HSE06 ΔSCF on r2SCAN geometries run on low-density a-InGaZnO4 (ρ = 5.53 g/cm³), In atom (neighbours O at 2.11, 2.17, 2.18 and 2.27 Å; H at 1.81 Å; nearest metal Zn at 3.00 Å; 1.81 Å from the defect) at an O vacancy holding two H (charge 0; as two H on metals; the missing O was bonded to 4 In; nearest metals In at 2.1 Å, In at 2.3 Å, In at 2.3 Å, In at 2.5 Å and Zn at 3.5 Å) (remark: not checked against measurements; a learned potential made the glass; the structure isn't a minimum in HSE06) finished: core-level In 3d binding-energy shift (relative to its element's mean in the defect-free film) = 0.06 eV